{"formula": "Zr2Cd", "sg": "I4/mmm", "xc": "DFT-r2SCAN", "lowest optical phonon frequency at Γ (imaginary shown as negative) [cm⁻¹]": 99.64}
{"formula": "MnS2", "sg": "Pa-3", "xc": "revPBE", "magnetic moment per atom [Bohr magnetons per atom]": 0.34}
{"formula": "CaC2-type strontium acetylide", "case": "under uniaxial strain of -3% in the [110] direction", "xc": "HSE06@PBE", "calculated bandgap energy [eV]": 2.82}
{"formula": "Hf2MoTiS8", "case": "two-dimensional (2D) nanosheet", "xc": "DFT-PBE", "E_vac − E_F [eV]": 5.74}
{"formula": "TaVN2", "sg": "P4/mmm", "xc": "revTPSS", "magnetic moment per atom [Bohr magnetons per atom]": 0.34}
{"formula": "BAl7N8", "sg": "P3m1", "xc": "HSE06@PBE", "calculated bandgap energy [eV]": 5.23}
{"formula": "GaAl2As3", "sg": "P3m1", "case": "ε_biax = +2.4% in the (0001) plane, all other strains zero", "xc": "DFT-HSE06", "calculated minimum direct band gap [eV]": 1.467}
{"formula": "8H-zinc(II) sulfide", "case": "(0001) biaxial strain, ε = -3%", "xc": "DFT (LDA)", "electron effective mass [m0]": 0.18, "observed": "unstrained ZnS (phase not stated): electron mass 0.28 m_e (at Γ)"}